First-principles data

Calculations on Co2NbPt [Fm-3m, #225] with TM yield a total magnetic moment per atom of 0.7 Bohr magnetons per atom.
Calculations on SrCa2Ga4O9 [R32] with hybrid DFT (HSE06) yield a calculated smallest valence-to-conduction band gap at the same k-point of 4.200 eV.